DFT-r2SCAN gives the (10-14) TmYBi₂ surface (R-3m) (slab: large) an energy of adsorption of COOH (r²SCAN meta-GGA) of -0.69 eV.
DFT-r2SCAN gives the (1 1 0) Ni₃In₃Ga₄ surface (Im-3m) (slab: large) an energy of adsorption of COOH (r²SCAN meta-GGA) of -1.18 eV, an energy of adsorption of HCOO (r²SCAN meta-GGA) of -1.85 eV and an E_ads(COOH) − E_ads(HCOO) (r2SCAN) of 0.67 eV.
DFT-r2SCAN predicts that the (0 1 0) CoTe₃ surface (Pnnm) (slab: large) has an energy of adsorption of COOH (r²SCAN meta-GGA) of -0.12 eV, an energy of adsorption of HCOO (r²SCAN meta-GGA) of -0.28 eV and an E_ads(COOH) − E_ads(HCOO) (r2SCAN) of 0.16 eV.
DFT-r2SCAN gives the (0 0 1) Ag₇Ga₆Te₁₃ surface (C2) (slab: large) an energy of adsorption of COOH (r²SCAN meta-GGA) of -0.91 eV, an energy of adsorption of HCOO (r²SCAN meta-GGA) of -0.75 eV and an E_ads(COOH) − E_ads(HCOO) (r2SCAN) of -0.17 eV.
DFT-r2SCAN gives the (0001) surface of NiCu2In5Sn (P3m1) (slab: large) an energy of adsorption of COOH (r²SCAN meta-GGA) of -0.57 eV, an energy of adsorption of HCOO (r²SCAN meta-GGA) of -1.45 eV and an E_ads(COOH) − E_ads(HCOO) (r2SCAN) of 0.88 eV.
DFT-r2SCAN predicts that a (1 1 0)-oriented surface of cobalt distannide (CoSn₂) (I4/mcm) has an energy of adsorption of COOH (r²SCAN meta-GGA) of -0.57 eV, an energy of adsorption of HCOO (r²SCAN meta-GGA) of -1.34 eV and an E_ads(COOH) − E_ads(HCOO) (r2SCAN) of 0.78 eV.
DFT-r2SCAN gives the (0 1 0) Cu₂FeS₃ surface (Imm2) (slab: large) an energy of adsorption of COOH (r²SCAN meta-GGA) of -0.78 eV, an energy of adsorption of HCOO (r²SCAN meta-GGA) of -1.12 eV and an E_ads(COOH) − E_ads(HCOO) (r2SCAN) of 0.34 eV.